compound & symmetry & theory & B$_{0}$ [GPa] \\
\hline
MnCu3 & Pm-3m & r2SCAN & 136 \\